{"formula": "ScB9N", "sg": "R-3m, no. 166", "xc": "r2SCAN meta-GGA", "number of electrons in occupied 3d states per Sc atom": 1.6, "E_F-referenced center of mass of the occupied Sc 3d partial DOS [eV]": -3.61, "number of electrons in occupied 2p states per B atom": 2.1, "E_F-referenced center of mass of the occupied B 2p partial DOS [eV]": -6.02, "number of electrons in occupied 2p states per N atom": 4.0, "E_F-referenced center of mass of the occupied N 2p partial DOS [eV]": -6.82}
{"formula": "Ca6TaO8", "sg": "Fm-3m", "xc": "r2SCAN meta-GGA", "bulk modulus of elasticity [GPa]": 109}
{"formula": "Fe7(P6TeO24)(PO4)6", "sg": "P1", "xc": "r2SCAN+U", "average QTAIM charge of Fe [e]": 2.10, "average QTAIM charge of P [e]": 3.90, "average QTAIM charge of Te [e]": 3.66, "average QTAIM charge of O [e]": -1.36}
{"formula": "Ba2TmRuO6", "sg": "Fm-3m", "xc": "r2SCAN meta-GGA", "average volume per atom [A^3/atom]": 14.2}